Relaxed structures from a DFT study of Si on Ga's site at the As core of the Lomer edge dislocation in GaAs (F-43m)

They can include metastable forms and reference structures, such as a clean host or a free molecule. Learned potentials proposed many of the starting structures, and made any amorphous part.

The defect in the dipole's cell (As280Ga279Si, charge +1), relaxed in r2SCAN:
560
Lattice="19.9079 -20.1493 -2.0116 19.9108 20.1493 1.9971 0 0 16.0337" pbc="T T T"
Ga 19.964 -17.991 -0.008
As 22.056 -16.554 -0.012
As 18.168 -16.41 0.018
Ga 24.441 -12.281 -0.011
Ga 20.464 -12.22 -0.006
Ga 16.566 -12.115 -0.004
Ga 12.639 -11.972 -0.01
As 26.515 -10.888 -0.011
As 22.473 -10.794 -0.009
As 10.618 -10.67 -0.008
As 14.644 -10.665 -0.008
As 18.549 -10.729 -0.008
Ga 8.61 -6.672 -0.003
Ga 12.592 -6.672 -0.009
Ga 16.504 -6.555 -0.009
Ga 20.38 -6.466 -0.009
Ga 24.389 -6.462 -0.01
Ga 28.462 -6.387 -0.011
Ga 32.542 -6.382 -0.011
As 10.606 -5.363 -0.004
As 6.705 -5.224 -0.001
As 14.503 -5.219 -0.006
As 18.361 -5.028 -0.008
As 22.325 -5.019 -0.009
As 26.356 -4.973 -0.011
As 34.663 -4.988 -0.013
As 30.492 -4.866 -0.011
Ga 9.369 -1.241 -0.005
Ga 11.805 -1.242 -0.001
Si 31.848 -0.966 -0.013
Ga 5.514 -0.823 -0.003
Ga 15.662 -0.821 -0.005
Ga 1.478 -0.729 -0.002
Ga 19.679 -0.738 -0.007
Ga 23.709 -0.692 -0.009
Ga 37.201 -0.694 -0.015
Ga 27.844 -0.528 -0.011
Ga 28.812 2.583 1.853
Ga 32.425 2.587 1.944
As 30.608 4.139 1.921
As 19.542 -19.392 1.992
Ga 22.268 -15.133 1.996
Ga 18.335 -15.034 2.03
As 24.354 -13.735 1.993
As 20.364 -13.631 2.007
As 16.507 -13.472 2.013
Ga 22.47 -9.353 1.996
Ga 26.503 -9.398 1.994
Ga 10.61 -9.329 1.995
Ga 14.633 -9.323 1.996
Ga 18.546 -9.342 1.998
As 8.601 -8.014 2.001
As 12.623 -8.011 1.996
As 16.583 -7.921 1.997
As 20.483 -7.885 1.996
As 24.473 -7.922 1.995
As 28.505 -7.887 1.994
Ga 10.587 -4.034 1.999
Ga 6.812 -3.863 2.004
Ga 14.372 -3.859 1.996
Ga 18.158 -3.619 1.996
Ga 22.138 -3.589 1.996
Ga 26.232 -3.513 1.994
Ga 34.769 -3.52 1.981
Ga 30.469 -3.399 2.028
As 8.766 -2.518 1.999
As 12.421 -2.517 2.005
As 5.089 -2.215 2.002
As 16.104 -2.21 2
As 20.048 -2.142 1.996
As 24.059 -2.114 1.991
As 32.706 -2.095 1.976
As 36.924 -2.1 1.991
As 28.21 -2.022 1.974
Ga 8.176 1.905 1.998
Ga 13.03 1.905 2.004
Ga 4.055 2.1 1.999
Ga 17.172 2.095 2.002
Ga 21.199 2.147 1.998
Ga 25.153 2.204 1.982
As 10.61 3.099 2.001
As 6.241 3.465 1.998
As 14.984 3.454 2.005
As 19.098 3.578 2.004
As 23.084 3.635 2
As 26.818 3.913 1.99
As 34.326 4.033 2.039
Ga 8.602 7.714 2.001
Ga 12.628 7.713 2.001
Ga 16.701 7.856 2.003
Ga 20.696 7.891 2.001
Ga 24.596 7.999 1.996
Ga 28.526 8.143 1.984
As 10.614 9.235 2.001
As 14.625 9.256 2.001
As 18.682 9.327 2.002
As 22.608 9.389 1.999
As 26.519 9.455 1.995
Ga 24.621 13.579 1.998
Ga 16.735 13.676 2
Ga 20.744 13.675 1.999
As 18.792 15.126 1.997
As 22.763 15.107 1.997
Ga 36.034 2.384 2.062
Ga 30.576 5.485 3.92
Ga 19.944 -17.994 3.999
As 22.04 -16.559 3.997
As 18.076 -16.491 3.999
Ga 24.439 -12.282 3.998
Ga 20.462 -12.22 4.01
Ga 16.563 -12.108 4.013
Ga 12.622 -11.972 4.001
As 26.514 -10.889 3.998
As 22.471 -10.794 4.002
As 10.61 -10.665 4.003
As 14.633 -10.669 4
As 18.548 -10.726 4.006
Ga 8.609 -6.672 4.005
Ga 12.591 -6.671 3.999
Ga 16.502 -6.553 4
Ga 20.381 -6.463 3.999
Ga 24.388 -6.463 3.999
Ga 28.454 -6.405 4.011
Ga 32.558 -6.395 4.002
As 10.605 -5.363 4.004
As 6.704 -5.224 4.006
As 14.501 -5.218 4.002
As 18.36 -5.028 4.001
As 22.326 -5.018 3.999
As 26.359 -4.977 3.997
As 34.665 -4.983 3.992
As 30.49 -4.904 4.015
Ga 9.377 -1.242 4.004
Ga 11.812 -1.243 4.008
Ga 5.531 -0.824 4.006
Ga 15.671 -0.82 4.003
Ga 1.52 -0.738 4.006
Ga 19.699 -0.738 4
Ga 23.75 -0.695 3.994
Ga 37.293 -0.672 3.99
Ga 27.854 -0.632 3.984
Ga 33.185 -0.65 3.959
As 7.732 0.524 4.002
As 13.475 0.519 4.01
As 3.662 0.698 4.003
As 17.556 0.692 4.006
As 21.597 0.747 4.001
As 25.644 0.818 3.994
As 35.423 0.863 3.96
As 31.778 1.337 3.977
As 29.291 1.353 3.958
Ga 10.614 4.63 4.006
Ga 6.406 4.909 4.004
Ga 14.822 4.901 4.008
Ga 18.881 5.001 4.006
Ga 22.859 5.046 4.001
Ga 26.698 5.285 3.983
Ga 34.398 5.372 4.034
As 8.583 6.207 4.005
As 12.648 6.205 4.006
As 16.791 6.4 4.008
As 20.818 6.468 4.007
As 24.682 6.622 3.999
As 28.568 6.784 3.971
As 32.526 6.849 3.994
Ga 10.61 10.74 4.006
Ga 14.629 10.749 4.005
Ga 18.672 10.775 4.005
Ga 22.595 10.783 4.003
Ga 26.508 10.804 3.998
As 16.664 12.214 4.004
As 20.654 12.247 4.002
As 24.556 12.206 4.001
As 12.619 12.263 4.004
Ga 22.947 16.523 3.999
Ga 18.963 16.573 3.991
As 21.059 18.007 3.998
As 19.541 -19.397 6.003
Ga 18.296 -15.08 6.002
Ga 22.258 -15.136 6.001
As 20.334 -13.657 6.001
As 24.347 -13.739 5.999
As 16.48 -13.501 6.003
Ga 26.501 -9.404 6.006
Ga 10.602 -9.326 6.006
Ga 14.626 -9.324 6.002
Ga 18.548 -9.331 6.003
Ga 22.473 -9.349 6.002
As 8.596 -8.011 6.01
As 12.618 -8.011 6.004
As 16.578 -7.922 6.004
As 20.486 -7.879 6.003
As 24.476 -7.921 6.003
As 28.505 -7.897 6.009
Ga 10.592 -4.033 6.008
Ga 6.819 -3.865 6.013
Ga 14.378 -3.858 6.004
Ga 18.165 -3.617 6.004
Ga 22.145 -3.588 6.002
Ga 26.235 -3.523 5.999
Ga 34.812 -3.528 5.995
Ga 30.51 -3.386 5.998
As 8.771 -2.518 6.007
As 12.425 -2.518 6.014
As 5.098 -2.216 6.01
As 16.109 -2.21 6.008
As 20.055 -2.141 6.005
As 24.072 -2.112 6.001
As 36.969 -2.106 5.991
As 28.233 -2.027 6.001
As 32.816 -2.034 5.991
Ga 8.175 1.906 6.007
Ga 13.032 1.904 6.012
Ga 4.046 2.099 6.009
Ga 17.175 2.094 6.009
Ga 21.201 2.143 6.005
Ga 25.147 2.197 5.998
Ga 35.921 2.217 5.987
Ga 28.809 2.665 5.979
Ga 32.269 2.676 5.989
As 10.61 3.099 6.01
As 6.236 3.464 6.007
As 14.986 3.453 6.013
As 19.101 3.576 6.011
As 23.082 3.633 6.007
As 26.787 3.927 5.998
As 34.285 3.949 5.999
As 30.537 4.273 5.986
Ga 8.601 7.713 6.01
Ga 12.63 7.712 6.01
Ga 16.702 7.856 6.011
Ga 20.697 7.891 6.01
Ga 24.597 7.997 6.002
Ga 28.533 8.131 5.978
As 10.615 9.233 6.009
As 14.626 9.256 6.009
As 18.683 9.327 6.01
As 22.609 9.389 6.007
As 26.524 9.445 5.995
Ga 24.623 13.575 6.008
Ga 16.739 13.679 6.005
Ga 20.744 13.678 6.002
As 18.794 15.133 5.998
As 22.766 15.106 6.004
Ga 19.944 -17.994 8.006
As 22.04 -16.559 8.004
As 18.076 -16.491 8.005
Ga 24.436 -12.287 8.003
Ga 20.46 -12.221 7.993
Ga 16.562 -12.108 7.992
Ga 12.621 -11.973 8.009
As 26.511 -10.897 8.005
As 22.47 -10.796 8
As 10.61 -10.665 8.011
As 14.633 -10.669 8.006
As 18.547 -10.727 7.999
Ga 8.611 -6.673 8.016
Ga 12.593 -6.671 8.008
Ga 16.505 -6.553 8.006
Ga 20.384 -6.461 8.008
Ga 24.392 -6.463 8.007
Ga 28.469 -6.391 8.006
Ga 32.575 -6.39 8.005
As 10.607 -5.364 8.014
As 6.707 -5.225 8.016
As 14.503 -5.218 8.011
As 18.363 -5.027 8.008
As 22.332 -5.016 8.008
As 26.366 -4.974 8.006
As 34.683 -4.98 8.004
As 30.523 -4.87 8.005
Ga 9.38 -1.241 8.012
Ga 11.814 -1.243 8.016
Ga 5.532 -0.824 8.014
Ga 15.673 -0.82 8.012
Ga 1.522 -0.74 8.014
Ga 19.701 -0.739 8.01
Ga 23.749 -0.699 8.008
Ga 37.303 -0.692 8.001
Ga 27.843 -0.627 8.007
Ga 33.222 -0.629 8.004
As 7.733 0.524 8.011
As 13.477 0.519 8.018
As 3.662 0.697 8.013
As 17.558 0.692 8.014
As 21.599 0.746 8.011
As 25.641 0.818 8.01
As 35.421 0.834 8.001
As 29.294 1.348 8.005
As 31.779 1.345 8.004
Ga 10.613 4.628 8.014
Ga 6.401 4.907 8.012
Ga 14.823 4.901 8.016
Ga 18.882 5 8.015
Ga 22.857 5.045 8.012
Ga 26.691 5.291 8.007
Ga 34.377 5.315 8.002
Ga 30.538 5.562 8.004
As 8.58 6.205 8.012
As 12.648 6.203 8.014
As 16.792 6.399 8.016
As 20.817 6.467 8.015
As 24.676 6.625 8.011
As 28.53 6.826 8.006
As 32.536 6.844 8.002
Ga 10.614 10.735 8.016
Ga 14.635 10.746 8.014
Ga 18.676 10.776 8.013
Ga 22.596 10.784 8.011
Ga 26.517 10.787 8.008
As 16.669 12.215 8.011
As 24.565 12.196 8.009
As 12.625 12.258 8.016
As 20.656 12.25 8.009
Ga 22.958 16.52 8.009
Ga 18.986 16.561 8.006
As 21.075 18.003 8.007
As 19.542 -19.392 10.013
Ga 22.267 -15.134 10.006
Ga 18.334 -15.035 9.974
As 24.353 -13.737 10.009
As 20.363 -13.632 9.996
As 16.506 -13.472 9.993
Ga 22.469 -9.355 10.006
Ga 26.5 -9.405 10.004
Ga 10.61 -9.329 10.017
Ga 14.633 -9.323 10.008
Ga 18.545 -9.342 10.006
As 8.6 -8.014 10.02
As 12.623 -8.011 10.013
As 16.583 -7.921 10.01
As 20.483 -7.886 10.009
As 24.473 -7.925 10.008
As 28.504 -7.898 10.002
Ga 10.593 -4.033 10.016
Ga 6.819 -3.864 10.021
Ga 14.378 -3.858 10.013
Ga 18.164 -3.618 10.012
Ga 22.145 -3.589 10.013
Ga 26.235 -3.523 10.014
Ga 34.812 -3.528 10.013
Ga 30.51 -3.386 10.013
As 8.771 -2.518 10.014
As 12.426 -2.517 10.023
As 5.097 -2.215 10.018
As 16.109 -2.21 10.017
As 20.055 -2.142 10.015
As 24.072 -2.113 10.015
As 36.969 -2.106 10.012
As 28.233 -2.027 10.013
As 32.816 -2.035 10.016
Ga 8.175 1.906 10.016
Ga 13.032 1.904 10.02
Ga 4.046 2.099 10.018
Ga 17.175 2.094 10.018
Ga 21.201 2.143 10.017
Ga 25.147 2.197 10.021
Ga 35.921 2.217 10.014
Ga 28.809 2.665 10.032
Ga 32.269 2.676 10.019
As 10.61 3.098 10.018
As 6.235 3.464 10.015
As 14.986 3.453 10.022
As 19.101 3.576 10.02
As 23.082 3.633 10.018
As 26.787 3.927 10.016
As 34.285 3.949 10.004
As 30.537 4.272 10.022
Ga 8.601 7.709 10.017
Ga 12.631 7.709 10.018
Ga 16.704 7.856 10.019
Ga 20.698 7.891 10.019
Ga 24.595 7.999 10.018
Ga 28.532 8.131 10.033
As 10.615 9.228 10.017
As 14.628 9.254 10.018
As 18.684 9.328 10.019
As 22.608 9.392 10.017
As 26.524 9.447 10.023
Ga 24.627 13.572 10.012
Ga 16.751 13.676 10.016
Ga 20.751 13.673 10.015
As 18.805 15.128 10.014
As 22.771 15.103 10.012
Ga 19.963 -17.992 12.013
As 22.055 -16.555 12.014
As 18.168 -16.411 11.986
Ga 24.441 -12.282 12.012
Ga 20.463 -12.221 12.008
Ga 16.566 -12.115 12.009
Ga 12.639 -11.972 12.019
As 26.515 -10.889 12.013
As 22.472 -10.795 12.011
As 10.618 -10.67 12.021
As 14.644 -10.665 12.013
As 18.549 -10.729 12.012
Ga 8.61 -6.672 12.023
Ga 12.593 -6.671 12.016
Ga 16.504 -6.555 12.015
Ga 20.38 -6.467 12.014
Ga 24.387 -6.466 12.012
Ga 28.453 -6.406 12.001
Ga 32.557 -6.395 12.008
As 10.606 -5.363 12.022
As 6.705 -5.224 12.024
As 14.503 -5.219 12.019
As 18.361 -5.029 12.016
As 22.325 -5.021 12.015
As 26.357 -4.979 12.015
As 34.664 -4.983 12.017
As 30.49 -4.904 11.996
Ga 9.377 -1.241 12.02
Ga 11.812 -1.242 12.024
Ga 5.53 -0.823 12.022
Ga 15.671 -0.82 12.02
Ga 1.52 -0.739 12.022
Ga 19.699 -0.738 12.019
Ga 23.749 -0.696 12.023
Ga 37.293 -0.672 12.013
Ga 27.854 -0.632 12.029
Ga 33.185 -0.65 12.048
As 7.731 0.524 12.02
As 13.475 0.519 12.027
As 3.661 0.698 12.023
As 17.556 0.692 12.023
As 21.597 0.746 12.021
As 25.643 0.818 12.025
As 35.423 0.863 12.042
As 31.777 1.337 12.031
Ga 10.614 4.628 12.022
Ga 6.405 4.907 12.02
Ga 14.823 4.901 12.024
Ga 18.881 5.001 12.023
Ga 22.858 5.046 12.024
Ga 26.697 5.285 12.031
Ga 34.398 5.372 11.969
As 8.582 6.205 12.022
As 12.648 6.203 12.023
As 16.792 6.4 12.025
As 20.818 6.468 12.023
As 24.681 6.623 12.021
As 28.568 6.784 12.041
As 32.525 6.849 12.011
Ga 10.613 10.735 12.019
Ga 14.635 10.746 12.021
Ga 18.674 10.776 12.023
Ga 22.594 10.786 12.022
Ga 26.508 10.804 12.021
As 16.668 12.216 12.022
As 24.556 12.207 12.02
As 12.625 12.258 12.018
As 20.655 12.251 12.023
Ga 22.959 16.519 12.017
Ga 18.986 16.561 12.021
As 21.076 18.003 12.016
As 29.29 1.353 12.052
Ga 30.576 5.485 12.089
Ga 36.033 2.384 13.939
As 19.483 -19.376 14.02
Ga 22.273 -15.131 14.018
Ga 18.335 -15.032 14.019
As 24.358 -13.733 14.017
As 20.367 -13.631 14.018
As 16.502 -13.479 14.019
Ga 22.47 -9.354 14.018
Ga 26.504 -9.398 14.018
Ga 10.611 -9.329 14.023
Ga 14.635 -9.324 14.019
Ga 18.547 -9.343 14.019
As 8.601 -8.014 14.028
As 12.625 -8.012 14.021
As 16.585 -7.921 14.02
As 20.484 -7.886 14.019
As 24.473 -7.922 14.018
As 28.505 -7.887 14.018
Ga 10.588 -4.033 14.025
Ga 6.813 -3.863 14.029
Ga 14.373 -3.859 14.022
Ga 18.159 -3.62 14.02
Ga 22.137 -3.591 14.019
Ga 26.231 -3.514 14.018
Ga 34.769 -3.52 14.027
Ga 30.469 -3.399 13.982
As 8.766 -2.518 14.022
As 12.421 -2.517 14.032
As 5.089 -2.214 14.026
As 16.104 -2.21 14.026
As 20.047 -2.142 14.024
As 24.059 -2.116 14.024
As 32.706 -2.095 14.032
As 36.924 -2.1 14.013
As 28.208 -2.023 14.039
Ga 8.176 1.904 14.025
Ga 13.03 1.904 14.029
Ga 4.054 2.099 14.028
Ga 17.172 2.095 14.025
Ga 21.198 2.147 14.024
Ga 25.153 2.204 14.036
As 10.61 3.099 14.027
As 6.24 3.465 14.025
As 14.985 3.454 14.03
As 19.098 3.578 14.028
As 23.084 3.635 14.026
As 26.817 3.914 14.024
As 34.325 4.033 13.965
Ga 8.602 7.713 14.025
Ga 12.63 7.712 14.026
Ga 16.702 7.856 14.028
Ga 20.696 7.891 14.027
Ga 24.595 7.999 14.024
Ga 28.526 8.143 14.027
As 10.615 9.233 14.026
As 14.626 9.256 14.026
As 18.682 9.327 14.027
As 22.608 9.39 14.025
As 26.519 9.455 14.024
Ga 24.62 13.58 14.025
Ga 16.739 13.679 14.027
Ga 20.743 13.678 14.029
As 18.793 15.134 14.03
As 22.764 15.109 14.024
Ga 32.425 2.586 14.064
As 30.608 4.139 14.088
Ga 28.811 2.582 14.159
As 7.722 0.524 16.028
As 13.469 0.519 16.035
As 3.641 0.7 16.03
As 17.545 0.692 16.031
As 21.57 0.747 16.028
As 25.592 0.802 16.026
As 33.033 1.139 16.021
As 29.489 1.209 16.022
As 35.568 1.161 16.018
Ga 10.615 4.63 16.03
Ga 6.408 4.91 16.029
Ga 14.822 4.901 16.033
Ga 18.881 5.001 16.032
Ga 22.858 5.047 16.029
Ga 26.692 5.28 16.024
Ga 34.408 5.337 16.018
Ga 30.572 5.531 16.021
As 8.584 6.208 16.03
As 12.648 6.205 16.031
As 16.791 6.4 16.033
As 20.817 6.468 16.032
As 24.681 6.624 16.027
As 28.553 6.797 16.023
As 32.549 6.847 16.019
Ga 10.61 10.74 16.029
Ga 14.628 10.749 16.031
Ga 18.672 10.775 16.031
Ga 22.595 10.784 16.029
Ga 26.508 10.804 16.026
As 16.664 12.214 16.029
As 20.654 12.247 16.029
As 24.556 12.207 16.028
As 12.618 12.263 16.03
Ga 22.946 16.525 16.029
Ga 18.963 16.573 16.037
As 21.058 18.008 16.026
